- VGaO3 in P63/mmc, Ti substituting for Ga, 1 in 8: PBEsol density of states within about 0.4 eV of the Fermi level 0.608 states/eV per atom, spin polarisation near the Fermi level 99.09 %, net spin moment of the cell 17 μB, largest spin moment on one atom 1.774 μB
- SrPd4Si in Pmma, neutral Sr interstitial, 24-atom cell: PBEsol density of states within about 0.4 eV of the Fermi level 0.404 states/eV per atom
- La2IrPt3Ga4 in C222, orthorhombic: HSE06 density of states within about 0.4 eV of the Fermi level 0.459 states/eV per atom
- Y5AuSe4 in I4/m, tetragonal, zirconium atom occupying an yttrium lattice site (next to 2 Au and 4 Se), substituted fraction x = 1/20: r2SCAN density of states within about 0.4 eV of the Fermi level 0.388 states/eV per atom
- MnFe8Pt2Pd in Pm, neutral N interstitial, 24-atom cell: r2SCAN (remark: not the ground state) density of states within about 0.4 eV of the Fermi level 0.716 states/eV per atom, spin polarisation near the Fermi level -53.07 %, net spin moment of the cell 53.41 μB, largest spin moment on one atom 3.104 μB
- NiAs-type SnCu in P6_3/mmc, hexagonal, indium atom occupying a tin lattice site, 6.25% In doping: BEEF-vdW density of states within about 0.4 eV of the Fermi level 0.335 states/eV per atom
- TiSnPt2Se8 in P-1, triclinic: optB88-vdW density of states within about 0.4 eV of the Fermi level 0.307 states/eV per atom
- CrSn4Se8 in R-3m, rhombohedral, neutral missing tin atom (site 1 of 2), 26-atom simulation cell: r2SCAN density of states within about 0.4 eV of the Fermi level 0.132 states/eV per atom, spin polarisation near the Fermi level 8.16 %, net spin moment of the cell 5.996 μB, largest spin moment on one atom 3.011 μB
- Pd5Ag2Bi in C2/m, monoclinic: HISS density of states within about 0.4 eV of the Fermi level 0.262 states/eV per atom
- SrZn2GeSi in I4mm, tetragonal: PBEsol density of states within about 0.4 eV of the Fermi level 0.225 states/eV per atom
- Ba2AgIn3Sn4 in P-4m2: PBEsol density of states within about 0.4 eV of the Fermi level 0.378 states/eV per atom
- Ir7Ga in Fm-3m, cubic: optB88-vdW density of states within about 0.4 eV of the Fermi level 0.840 states/eV per atom
- Hf2WAl3 in R-3m, rhombohedral: MS-B86bl density of states within about 0.4 eV of the Fermi level 0.614 states/eV per atom
- Ba7ZrCa4Au4 in Imm2, orthorhombic, well-separated dopants: r2SCAN density of states within about 0.4 eV of the Fermi level 0.970 states/eV per atom
- CrRu2Sn in R-3m, rhombohedral, gallium atom occupying a tin lattice site, substituted fraction x = 1/8: r2SCAN density of states within about 0.4 eV of the Fermi level 0.311 states/eV per atom, net spin moment of the cell 0.000 μB, largest spin moment on one atom 2.614 μB
- TaPt2S3Se3 in P3m1: HSEsol density of states within about 0.4 eV of the Fermi level 0.178 states/eV per atom
- V2Ni9Ge in P4/mmm, neutral Ni vacancy (site 2 of 4), 48-atom cell: r2SCAN+rVV10 density of states within about 0.4 eV of the Fermi level 0.838 states/eV per atom, spin polarisation near the Fermi level 39.50 %, net spin moment of the cell 6.388 μB, largest spin moment on one atom 0.804 μB
- CsCl-type neptunium monotelluride, selenium atom occupying a tellurium lattice site, substituted fraction x = 1/16: r2SCAN density of states within about 0.4 eV of the Fermi level 0.869 states/eV per atom, spin polarisation near the Fermi level 78.42 %, net spin moment of the cell 78.38 μB, largest spin moment on one atom 4.418 μB
- dihafnium silicide in I4/mcm, tetragonal, ruthenium atom occupying a hafnium lattice site, substituted fraction x = 1/16: PBEsol density of states within about 0.4 eV of the Fermi level 0.513 states/eV per atom
- Ba2Pt4Ga3Sb in C222, orthorhombic, palladium atom occupying a platinum lattice site (site 1 of 3), substituted fraction x = 1/12: HSE12s density of states within about 0.4 eV of the Fermi level 0.329 states/eV per atom
- Rh2Al5 in P6_3/mmc, hexagonal: optB88-vdW density of states within about 0.4 eV of the Fermi level 0.176 states/eV per atom
- ScHf2TaC4 in P2/m, neutral Hf vacancy (site 1 of 2), 32-atom cell: PBEsol density of states within about 0.4 eV of the Fermi level 0.279 states/eV per atom
- Nb2BGe in P6_3/mmc, hexagonal: SCAN (remark: doubtful) density of states within about 0.4 eV of the Fermi level 0.453 states/eV per atom
- Sc4RuIr3 in I4/mmm, tetragonal: r2SCAN density of states within about 0.4 eV of the Fermi level 0.285 states/eV per atom
- NbMoGe4 in C2/m: HSE06 density of states within about 0.4 eV of the Fermi level 0.258 states/eV per atom
- MgRuFeP2 in I-4m2, Ni substituting for Ru, 1 in 5: HISS density of states within about 0.4 eV of the Fermi level 0.243 states/eV per atom
- Ba2SrIn in P4mm, Cs substituting for Ba (12-fold site), 1 in 16: r2SCAN density of states within about 0.4 eV of the Fermi level 1.111 states/eV per atom
- A15 Mo3Ge, arsenic atom occupying a molybdenum lattice site, substituted fraction x = 1/24: optB88-vdW density of states within about 0.4 eV of the Fermi level 0.517 states/eV per atom
- RuCoZn6 in Pmm2: PBEsol density of states within about 0.4 eV of the Fermi level 0.446 states/eV per atom
- PtCu3Al3 in R3m, rhombohedral, neutral platinum-on-aluminum antisite defect (next to 6 Al and 6 Cu), 28-atom simulation cell: HSE06 density of states within about 0.4 eV of the Fermi level 0.286 states/eV per atom
- Y4As3Te in Pmmm, orthorhombic, neutral missing tellurium atom, 32-atom simulation cell: r2SCAN density of states within about 0.4 eV of the Fermi level 0.259 states/eV per atom
- L12 Pt3Ag, beryllium atom occupying a silver lattice site, substituted fraction x = 1/8: PBEsol density of states within about 0.4 eV of the Fermi level 0.825 states/eV per atom